model 3 of the polar SiO$_{2}$/4H-SiC interfaces, Si atom (bonded to 4 C at 1.87 to 1.90 Å; 5.8 Å from the defect's centre; 6.4 Å into the 4H-SiC from the interface at the C face (000-1) of 4H-SiC) at interstitial H (charge +1; 4.5 Å into the 4H-SiC from the interface at the Si face (0001) of 4H-SiC) in a stack / HSE06 ΔSCF (remark: atoms' shifts narrowly missed their lab check; one small model of the interface; the frozen core made Si's shifts 12% too large in test molecules) / Si 2p binding energy shift with respect to the same atom without the defect: 0.27 eV